Simulation summary

Within HSE06, a Si dangling bond (backed by three Si, a model of the Pb1 centre) with added OH near the interface of SiO2/Si(001) interface (0.7 Å into the Si from interface 2) (remark: one site in one model; the site was built around H, so may be tight; a lower structure may be missing; not checked against measurements) is found to have a passivation reaction energy (negative if exothermic) exchanging atoms with O2 molecules and H2 molecules (Fermi level at mid-gap of Si) of -4.23 eV and a defect passivation energy with H2O as the reactant and 1/2 H2 as the byproduct (Fermi energy at the center of the silicon bandgap, negative if exothermic) of -1.62 eV.